## trigonal PbSi5C6 in P31m, trigonal
GW (G0W0@r2SCAN) results
theoretical minimum vertical band gap: 3.268 eV

## tetragonal ordered GaMo0.5W0.5O4F in P-4m2, tetragonal, uniaxial strain ∥ [100]: -0.8%
HSE06 results
remark: without LO-TO splitting
highest optical phonon frequency at Γ: 1056 1/cm

## trigonal TiVSiC3 in P3m1, trigonal, sheared by +2.4% between the [11-20] and [1-100] axes
r²SCAN results
density of states within about 0.2 eV of the Fermi energy: 0.397 states/eV per atom
energy relative to the unstrained structure: 2.298 meV per atom
tangential stress: 2.662 GPa

## monoclinic MoTi2C in C2/m, monoclinic
r²SCAN results
average nearest-neighbor distance at the 10-coordinate Mo site: 2.873 Å

## tetragonal Ga5Rh4Ru in P4/mmm, tetragonal
r2SCAN+rVV10 results
density of states within about 0.2 eV of the Fermi energy: 0.263 states/eV per atom

## tetragonal Pd2YAl in P4/mmm, tetragonal
PET-OMat-S (machine-learned potential) results
compression modulus: 102 GPa

## trigonal Sn2AgPd2 in P-3m1, trigonal
PET-OMAD-S (machine-learned potential) results
lowest ω_opt(Γ) (< 0 if imaginary): 70.71 1/cm

## In3AlP4 in R3m
PBEsol results
remark: without LO-TO splitting
highest optical phonon frequency at Γ: 429 1/cm

## perovskite ScGdO3, -3% axial strain along [001] at fixed cross-section
BEEF-vdW results
highest spin magnetic moment among all atomic sites: 6.759 Bohr magnetons

## orthorhombic MgPb3SeTe3 in Amm2, orthorhombic
r²SCAN results
average electron effective mass: 0.16 m_e

## hexagonal Ga5IrZr3 in P-62m, hexagonal
PET-OMat-S (machine-learned potential) results
volume per atom: 17.7 Å³ per atom

## tetragonal CaSr2O2ClBr in I4mm, tetragonal
r²SCAN results
static relative permittivity: 24.6